{"formula": "Hf2LaNaO6", "sg": "No. 123", "xc": "MACE-MPA-0 (machine-learned potential)", "elastic stiffness coefficient c44 [GPa]": 61.03, "isotropic Poisson ratio (VRH)": 0.301, "longitudinal acoustic velocity (polycrystalline average) [km s⁻¹]": 6.153, "polycrystalline transverse sound velocity [km s⁻¹]": 3.282, "Debye characteristic temperature from elastic data [K]": 454.6}
{"formula": "B1 HfN", "xc": "revPBE", "D(E) averaged from about 0.2 eV below to about 0.2 eV above EF [states/eV per atom]": 0.300, "average Fermi velocity [10⁵ m/s]": 10.97}
{"formula": "Cd4RbP3", "sg": "No. 166", "case": "on the lattice of KCd4P3", "xc": "PBE0", "calculated minimum direct band gap [eV]": 1.149}
{"formula": "ordered In0.75Ga0.125Al0.125P", "sg": "No. 6", "xc": "PBE+D3(BJ)", "harmonic average of the effective mass of holes over crystal directions [m_e]": 0.207}
{"formula": "Ni2PBr", "sg": "No. 115", "xc": "DFT (PBEsol)", "volume per atom [Å³ per atom]": 16.7}
{"formula": "GaRu", "sg": "No. 221", "case": "on the lattice of CoGa", "xc": "DFT (PBE)", "D(E) averaged from about 0.2 eV below to about 0.2 eV above EF [states/eV per atom]": 0.761, "average Fermi velocity [10⁵ m/s]": 5.360, "intraband plasma frequency ωp (isotropic average) [eV]": 8.172, "direction-averaged resistivity scaling figure of merit (ρ0λ) [10⁻¹⁶ Ω m²]": 5.424}
{"formula": "Ni2GeSi", "sg": "Pmc21", "case": "+0.5% biaxial strain in the (010) plane", "xc": "DFT (PBE)", "longest Si–neighbour distance in the first coordination sphere [Å]": 2.792, "relative change in the (010) interplanar spacing [%]": -0.478}
{"formula": "alpha-AlLiO2", "sg": "No. 166", "case": "+2.4% biaxial strain in the (0001) plane, other dimensions held", "xc": "DFT (PBEsol)", "strain energy Es [meV atom⁻¹]": 13.06, "mean in-plane stress σ∥ (positive = tensile) [GPa]": 10.85}
{"formula": "RuTiNb2O8", "sg": "No. 10", "xc": "SevenNet-l3i5 (machine-learned potential)", "isotropic shear modulus μ (Hill approximation) [GPa]": 64.24, "Hill Young's modulus EH [GPa]": 175.3}
{"formula": "Sn3TeSe5", "sg": "No. 157", "xc": "PET-MAD-S 1.6 (machine-learned potential)", "formation energy from the elements [eV per atom]": -0.36}
{"formula": "Na2LiGdGa8", "sg": "P6/mmm", "xc": "PBE+U", "formation energy from the elements [eV per atom]": -0.27}
{"formula": "cubic CsGeBr3", "sg": "Pm-3m", "xc": "DFT (PBEsol)", "electron band mass [m_e]": 0.08}